DFT results

| crystal | symmetry | system | theory | remark | result |
|---|---|---|---|---|---|
| Hf3Ir5B2 | P4/mbm, #127 | Co substitutional on Ir (4-fold site), substituted fraction x = 1/20 | hybrid DFT (HSE06) | - | density of electronic states g(E) within roughly 0.4 eV on either side of the Fermi level 0.198 states/eV per atom |
| Fe2SnBiO6 | R3, #146 | Ru substitutional on Fe (3-fold site), substituted fraction x = 1/8 | hybrid DFT (HSE06) | not the ground state | density of electronic states g(E) within roughly 0.4 eV on either side of the Fermi level 0.002 states/eV per atom; total spin moment per cell 32 μB; largest atomic spin magnetic moment 4.132 μB |
| Mg2ZrRh | F-43m | - | AM05 | - | density of electronic states g(E) within roughly 0.4 eV on either side of the Fermi level 0.875 states/eV per atom |
| Co2VGe2 | I4/mmm, #139 | - | DFT-PBEsol | - | density of electronic states g(E) within roughly 0.4 eV on either side of the Fermi level 1.115 states/eV per atom; spin polarisation of the electronic states near the Fermi level 11.46 %; largest atomic spin magnetic moment 0.680 μB |
| TaFePt14 | P4/mmm, #123 | neutral Pt vacancy (site 3 of 5), simulation box of 32 atoms | r²SCAN+rVV10 | - | density of electronic states g(E) within roughly 0.4 eV on either side of the Fermi level 0.990 states/eV per atom; spin polarisation of the electronic states near the Fermi level -4.69 %; largest atomic spin magnetic moment 3.583 μB |
| Pd2AuZn | P4/mmm, #123 | - | DFT-PBEsol | - | density of electronic states g(E) within roughly 0.4 eV on either side of the Fermi level 0.297 states/eV per atom |
| WMo3N2 | P-4m2 | neutral N vacancy (next to 2 Mo and 4 W), 24-atom cell | HSE12s | - | density of electronic states g(E) within roughly 0.4 eV on either side of the Fermi level 0.478 states/eV per atom |
| Zr3Ti3CoSe2 | P-62m, #189 | - | DFT (r2SCAN) | - | density of electronic states g(E) within roughly 0.4 eV on either side of the Fermi level 0.747 states/eV per atom; isotropic shear modulus μ (Hill approximation) 79.35 GPa; Hill Young's modulus E_H 200.2 GPa; C11 229.6 GPa; C12 88.04 GPa; C13 98.10 GPa |
| Ti6CN2O3 | P-1, #2 | neutral Ti vacancy (next to 1 C, 2 N and 3 O), simulation box of 36 atoms | hybrid DFT (HSE06) | - | density of electronic states g(E) within roughly 0.4 eV on either side of the Fermi level 0.271 states/eV per atom |
| Nb3Te4 | P6_3/m, #176 | Na substitutional on Nb, substituted fraction x = 1/18 | r²SCAN+SOC | - | density of electronic states g(E) within roughly 0.4 eV on either side of the Fermi level 0.378 states/eV per atom |
| MnAu5Cu2 | Pbam, #55 | neutral Cu vacancy, simulation box of 32 atoms | DFT-PBEsol | - | density of electronic states g(E) within roughly 0.4 eV on either side of the Fermi level 0.359 states/eV per atom; spin polarisation of the electronic states near the Fermi level -23.44 %; total spin moment per cell 16.47 μB; largest atomic spin magnetic moment 3.937 μB |
| WMo14Al | P4/mmm, #123 | - | hybrid DFT (HSE06) | - | density of electronic states g(E) within roughly 0.4 eV on either side of the Fermi level 0.442 states/eV per atom |